DFT results

Compound; Symmetry; System; Theory; Remark; Result; lab value
FeNi3Si2P10; P-1; -; r2SCAN; -; volume 14.7 Å³ per atom; -
ErIr3B; Pm-3m; (111) facet; r2SCAN; -; adsorption energy of whole N2 in r2SCAN -0.66 eV; -
K2Mo3S4; R-3; -; r2SCAN; -; volume 22.8 Å³ per atom; -
Cs24Sn7As2Te23; P1; -; HSEsol; -; calculated band gap 1.05 eV; -
In2ThSe3; C2/m; -; HSE06; -; calculated band gap 1.63 eV; -
LiMg14Ni4TcO20; P21/m; -; r²SCAN+U; -; volume 9.3 Å³ per atom; -
CoIrB4; Pmm2; (110) facet; RPBE; on (110), next to B; energy of CO2's fragments side by side in RPBE -0.50 eV; -
Ba3PaTa5O18; P321; -; r2SCAN; -; electronic permittivity by r2SCAN 3.72; -
Zn3WN4; Pmn21; (010) surface; r2SCAN; on (010), next to N and Zn; energy of H2's fragments side by side in r2SCAN -0.56 eV; -
PbS; P-6m2; -; r2SCAN; -; "density 7.41 g/cm³; energy above competing phases 51 meV/atom; cohesive energy 3.49 eV/atom"; PbS (Fm-3m): density 7.5 g/cm³ (300 K), cohesive energy 574.2 kJ/mol (standard enthalpy of atomisation at 298 K)
NiPt3; P4/mmm; -; r2SCAN; -; "shear modulus 95 GPa; Young's modulus 254 GPa"; -
Be4BPS4; R3m; -; r2SCAN; -; formation energy -0.98 eV per atom; -
2H-SiC; P63mc; -; r²SCANh; -; net magnetic moment 0.00 μB per atom; -
TlAgZn2Se4; I-42m; -; r²SCANh; -; net magnetic moment 0.00 μB per atom; -
Ba2Sc6C3Te6; P-31m; -; r2SCAN; -; bulk modulus 68 GPa; -
ScHf5Pd16Si7; I4mm; -; r2SCAN; -; bulk modulus 190 GPa; -
BaNbCN; P4/nmm; -; r2SCAN; -; volume 17.5 Å³ per atom; -
FeCoP2; P21/m; -; r2SCAN; -; net magnetic moment 0.00 μB per atom; -
SnV2I6; P-3m1; (0001) surface; r²SCAN+rVV10; -; ionization potential 5.33 eV; -
SrZn5; P6/mmm; -; r2SCAN; -; "density 6.31 g/cm³; energy above competing phases 27 meV/atom; cohesive energy 1.76 eV/atom; states at Fermi level 0.33 per eV per atom"; -
TiWFe4Al2; I41/amd; (110) facet, no spin; r2SCAN; -; surface energy 3.24 J/m²; -
MgNiIn4Al4F30; P-1; -; r²SCAN+rVV10; -; "shear modulus 40 GPa; Young's modulus 92 GPa"; -
MnCo4Pt3; R-3m; -; r2SCAN; -; "shear modulus 93 GPa; Young's modulus 241 GPa"; -
Mg2RhBeB5; Pbam; (231) facet; r2SCAN; perhaps lowered by a distortion; surface energy 1.63 J/m²; -